Computed values

Crystal; Symmetry; System; Functional; Remark; Result
KCuS; #194; substitutional barium impurity at the potassium site, 1 in 8; PBEsol+D3(BJ); doubtful: it includes the strain energy of another functional's geometry; substitution energy -0.18 eV
La2AgAu; #31; -; SevenNet-l3i5 (machine-learned potential); -; energy of formation -0.55 eV/atom
La2PbI2; #164; atomically thin sheet, 1 layer; r2SCAN+D3(BJ); -; hole mass (harmonic mean over directions) 0.555 m_e
Ru2NiAl2; #107; -; DFT-r2SCAN; -; "lattice constant a 2.955 Å; lattice constant c 14.64 Å; density 8.177 g/cm³; mean distance to the nearest neighbour 2.534 Å; shortest distance between two atoms 2.499 Å"
Ta2VCr; #123; -; DFT-HSE06; -; volume 15.1 Å³/atom
α-CuAlBr4 (101); -; 5.0 Å film; GAM; -; ionization energy 6.04 eV
AcHO2; #11; -; DFT-HSE06; -; calculated band gap 4.71 eV
Pb4Sn2Te3Se3; #12; -; WC; -; calculated band gap 0.16 eV
RhPt2Sn4 (10-11); #166; 7.2 Å film; mBEEF; -; calculated band gap 0.00 eV
ScBiS3 (100); #11; 12.2 Å film; optB86b-vdW; doubtful: it includes the strain energy of another functional's geometry; surface energy 0.62 J/m2
Ag3BiS2Se2; P1; -; DFT (LDA); -; density of states within about 0.4 eV of the Fermi level 0.580 states/eV per atom
LaTiNO2; #24; substitutional chlorine impurity at the oxygen site (5-fold site), 25% Cl; DFT-r2SCAN; -; "net spin moment of the cell 1 μB; largest spin moment on one atom 0.465 μB"
Y3Rh2Sn; #123; -; vdW-DF-cx; -; density of states within about 0.2 eV of the Fermi level 0.521 states/eV per atom
BaMg2AgSi; #42; -; DFT-r2SCAN; -; volume 25.1 Å³/atom
CuAu-type CuInS2; -; substitutional chromium impurity at the indium site, 1 in 8; DFT-r2SCAN; -; substitution energy 0.41 eV
CrPd14Te; #123; neutral palladium vacancy (site 1 of 5), 32-atom cell; r2SCAN+rVV10; doubtful; net spin moment of the cell 4.53 μB